| formula | system | theory | remark | E_B(O 1s) (adsorbate-free surface E_vac = 0, calibrated to one experimental line) [eV] | O 1s core-level shift with respect to the substrate line [eV] | O 1s BE shift from the substrate line (initial-state part only) [eV] | relaxation contribution to the O 1s chemical shift with respect to the substrate peak [eV] |
|---|---|---|---|---|---|---|---|
| amorphous SiO2 with 2.1 OSiMe3 and 2.1 OH per nm² | O atom (in C4H8O; bonded to C, and to Si of the surface) of reacted butanal (turned into C5H11O (with CH3 from the slab, on Si)), coverage 0.69 per nm² | r²SCAN ΔSCF on r²SCAN+rVV10 geometries | its lab check passed, but had no case like this; one small patch, and a learned potential made the glass; the surface is metastable, as it has a lower form; other products may be lower | 536.54 | -1.04 | -0.94 | -0.10 |